Computed values

Calculations on the (100) surface plane of YAgS2 (C2, No. 5) (thickness t = 10.0 Å) with r2SCAN+D3(BJ)-ATM yield a conduction band minimum below the vacuum level of 4.1 eV.
With HSE06 hybrid DFT, we obtain for Y2Cu4AlGe3 (P-4m2, No. 115) a DOS within ~0.4 eV of EF of 0.267 states/eV per atom.
With HSE06 hybrid DFT, we obtain for ZrTi3Ge2 (I4mm, No. 107) a DOS within ~0.2 eV of EF of 0.750 states/eV per atom.
With HSE12s, we obtain for Ba substituting for La (12-fold site) in La3PdCu3 (C2) (1 in 15) a DOS within ~0.4 eV of EF of 0.697 states/eV per atom.
With HSE12, we obtain for the (11-20) surface of Cs5AuAs2 (R-3m) (15.3 Å film) a calculated Eg (direct) of 0.736 eV.
With SevenNet-0 (machine-learned potential), we obtain for InAl2P2Sb (P3m1, No. 156) (remark: without LO-TO splitting) a highest optical phonon frequency at Γ of 393 cm^-1.
Calculations on the (11-20) surface plane of Cs3Rb2CuSb2 (R-3m, No. 166) (thickness t = 12.5 Å) with WC yield a VBM depth below vacuum of 2.2 eV.
Calculations on the (010) surface plane of In3AlN3P (Cm, No. 8) (thickness t = 7.1 Å) with r2SCAN meta-GGA yield a surface energy per unit area of 1.2 J m-2.